Simulation summary

compound; symmetry; system; functional; result
CsBa2LaNi8P8; P4/nmm; -; r²SCAN; "crystallographic density D_x 5.69 g/cc; energy above the convex hull of competing phases 28 meV/atom; cohesive energy (E_coh) 4.50 eV/atom; electronic DOS g(E_F) 0.59 per eV per atom"
Tl2(HF2)F; Immm; -; HSE06; "hole Fermi surface complexity factor (HSE06) 3.7; smallest principal hole effective mass (HSE06) 0.67 mₑ; minimum same-k energy spacing between the topmost valence band and the next near the valence band maximum in HSE06 0.71 eV; assured hole complexity factor calculated with the HSE06 hybrid functional 3.7; assured m*_DOS,h (HSE06) 3.78 mₑ; average in-plane hole effective mass (HSE06) 1.06 mₑ"
CaZnSn3O8; #186; -; r²SCAN; calculated energy gap 2.33 eV
SrLaYSe4; #24; -; HSE06; "calculated E_g^dir 2.59 eV; crystallographic density D_x 5.75 g/cc; energy above the convex hull of competing phases 46 meV/atom"
Sc4As3Se; #65; -; r²SCAN; "ρ(300 K) for 8 nm × 8 nm wire (r2SCAN, SOC-corrected where applicable) 32.2 μΩ·cm; r2SCAN Drude scattering time τ of electrons at 300 K, including any SOC correction 20.3 fs; Ziman resistivity ρ_e-ph at T = 77 K (r²SCAN plus SOC correction, if any) 1.69 μΩ·cm; r²SCAN intraband plasma frequency with spin-orbit coupling correction, if any 3.83 eV; (1/ρ)(dρ/dT) of the phonon-limited resistivity at 300 K in r2SCAN with any SOC correction 0.386 % per K; electrical resistivity anisotropy ratio (max/min) 1.03"
SiB3; #74; -; HSE06; average volume per atom 10.1 Å³ per atom
CsBa5Ta4Nb2O18; #123; -; r²SCAN, for the best-conducting or the mean polarisation; lowest plasmon energy (best-conducting or mean polarization) 2.06 eV
RaLa2Al2O7; #139; temperature: 300; r²SCAN; κ_ph ∥ c (300 K, BTE, r2SCAN) 4.32 W m-1 K-1
Mg2ZnO3; #71; -; r²SCAN; "shear modulus μ 111 GPa; Young's modulus E 274 GPa"
PtHfO4; Imma; -; r²SCAN; calculated energy gap 1.36 eV
ScHfAu4; #123; -; r²SCAN; average volume per atom 18.3 Å³ per atom
MnNiSi4; #123; -; r²SCAN; heat of formation -0.22 eV/atom
PdPtSe2; #47; -; r²SCAN; heat of formation -0.37 eV/atom
Sr18NiTi6Si2O36; #69; -; r²SCAN; "crystallographic density D_x 5.11 g/cc; energy above the convex hull of competing phases 65 meV/atom; cohesive energy (E_coh) 5.95 eV/atom"
GeSeS; #105; -; vdW-DF-cx; heat of formation -0.24 eV/atom
Na2Zn4W4SiO16F6; #2; -; r²SCANh; average volume per atom 11.3 Å³ per atom
Sc2NiAl; Fm-3m; -; r²SCAN; "maximum atomic magnetic moment μ_max 0.59 Bohr magnetons; saturation magnetisation μ_0M_s 0.00 T; unsigned degree of spin polarisation at E_F 0.00 %; lowest energy among non-FM spin configurations, referenced to FM -15 meV per magnetic atom"
Sc2SeS; #194; -; r²SCAN; incompressibility 99 GPa
GeP2; #164; -; optB86b-vdW; heat of formation 0.13 eV/atom
BaZr2CoNiBiSb2; #156; -; r²SCAN; incompressibility 80 GPa
NaSc2S3; #164; -; r²SCAN+rVV10; "width of the transparency window above the lowest plasmon 0.00 eV; hyperbolic window width ΔE 0.79 eV; CIELAB chroma 23; perceptual lightness L* 39; a* (CIE 1976 L*a*b*) 6; b* (yellowness/blueness) -23"
Cu2In3Al; #160; -; r²SCAN; magnetic moment 0.00 μ_B/atom
ZnSiAs2; #26; -; G₀W₀@r²SCAN (with r²SCAN's spin-orbit coupling added); "calculated minimum direct band gap (G0W0+SOC) 1.15 eV; calculated E_g,dir − E_g (G0W0+SOC) 0.07 eV"
LaSi3N5; P212121; -; first-order quasi-harmonic phonons in HSE06 (with r²SCAN's k-mesh correction); "mean atomic volume at 300 K from the HSE06 hybrid functional with lattice vibrations included 11.91 Å³ per atom; fraction of the positive contribution to thermal expansion canceled by modes with negative Grüneisen parameters at 300 K (HSE06) 0.00 %"